Calculated properties

According to PBEsol, a (100) slab of Zr2Rh2Ag (#127) (11.2 Å film) (remark: doubtful) has a density of states N(E) averaged over approximately EF ± 0.2 eV of 0.863 states/eV per atom.
According to PBEsol, a (110) slab of TiTa2Mo3 (#123) (4.5 Å film) has a density of states N(E) averaged over approximately EF ± 0.2 eV of 1.454 states/eV per atom.
At the PBEsol level, a (10-10) slab of Mg3RhPt2In3 (#189) (6.7 Å film) shows a density of states N(E) averaged over approximately EF ± 0.2 eV of 0.526 states/eV per atom.
According to HSE06, a (100) slab of LaCu2P2 (#139) (5.8 Å film) has a density of states N(E) averaged over approximately EF ± 0.2 eV of 0.395 states/eV per atom.
At the LDA level, a film, in (001) orientation, of Y5InTe4 (about 9 Å thick (on the ordered crystal's own axes)) shows a density of states N(E) averaged over approximately EF ± 0.2 eV of 0.449 states/eV per atom.
At the LDA level, Y3CoAl3Sn2 (#189) shows a density of states N(E) averaged over approximately EF ± 0.2 eV of 0.373 states/eV per atom.
At the PBEsol level, a (101) slab of Mg4NiCu (#124) (4.0 Å film) (remark: doubtful) shows a density of states N(E) averaged over approximately EF ± 0.2 eV of 0.537 states/eV per atom.
According to r2SCAN, a (100) slab of CaPtGe (#44) (10.8 Å film) has a density of states N(E) averaged over approximately EF ± 0.2 eV of 0.383 states/eV per atom.
According to PBEsol, a (110) slab of PtAg (#129) (5.9 Å film) has a density of states N(E) averaged over approximately EF ± 0.2 eV of 0.891 states/eV per atom.
At the SG4 level, Hf2TaAu (#123) shows a density of states N(E) averaged over approximately EF ± 0.2 eV of 0.865 states/eV per atom and an average Fermi velocity of 3.932 10⁵ m/s.
According to HSE06, Ag2CuAl2 (#166) has a density of states N(E) averaged over approximately EF ± 0.2 eV of 0.234 states/eV per atom.
According to LDA, a (100) slab of YNi2Al2 (#139) (6.0 Å film) (remark: doubtful) has a density of states N(E) averaged over approximately EF ± 0.2 eV of 0.776 states/eV per atom.
At the r2SCAN level, a film, in (0001) orientation, of Ba (barium) (about 14 Å thick) shows a density of states N(E) averaged over approximately EF ± 0.2 eV of 1.715 states/eV per atom.
At the PBEsol level, a (101) slab of Ta5Fe (#123) (12.1 Å film) shows a density of states N(E) averaged over approximately EF ± 0.2 eV of 0.923 states/eV per atom, a spin polarisation of the electronic states near the Fermi level of 1.60 % and a max. atomic spin moment ms of 0.426 Bohr magnetons.
At the GAM level, a (100) slab of WRuNi2 (#119) (5.5 Å film) shows a density of states N(E) averaged over approximately EF ± 0.2 eV of 1.253 states/eV per atom.
At the HSE12 level, a (100) slab of SrMnGe (#129) (4.0 Å film) shows a density of states N(E) averaged over approximately EF ± 0.2 eV of 0.255 states/eV per atom, a spin polarisation of the electronic states near the Fermi level of 12.11 % and a max. atomic spin moment ms of 4.140 Bohr magnetons.